Crystal  System  Functional  Remark  Result
wurtzite aluminum nitride  Mo incorporated on the Al sublattice (MoAl), charge -1, spin 2, about C1 symmetry, nucleus: Al with 4 N at 1.86 to 1.91 Å, 3.13 Å from the atom with the most spin  r²SCAN on HSE06 geometries  the sign means little, as η is near 1  aluminum-27 nuclear quadrupole coupling eQV_zz/h -3.42 MHz
θ-alumina  vacancy–H complex (V_{Al}–H_{i}), charge -1, spin 1/2, on the Al site with 4 O at a mean 1.77 Å, about Cs symmetry, nucleus: Al with 6 O at 1.87 to 1.97 Å, part of the defect, 3.56 Å from the atom with the most spin  DD-PBE0 on HSE06 geometries  -  aluminum-27 nuclear quadrupole coupling eQV_zz/h 6.30 MHz; local spin population from Voronoi analysis 0.000 electrons